Simulation summary

first intermediate of oxidative wet etching of AlP by H$_2$O$_2$, modelled as aqueous oxidation of the Al-P bond of the cluster Al(OH)$_2$(H$_2$O)-PH$_2$, 3 further explicit waters, etchant at 1 mol/L, multistep oxidation; at this point: with the bond whole and no new group other than water on the metal
functional: B3LYP-D4/C-PCM
Al-P bond distance (bond to the leaving group): 2.464 angstrom